First-principles data

Q: What does EAM (force field) give for hcp Ru (space group P63/mmc) (+1% biaxial strain in the (0001) plane, other dimensions held) (remark: without LO-TO splitting)?
A: The highest phonon wavenumber at q = 0 (without LO–TO splitting) is 328 1/cm.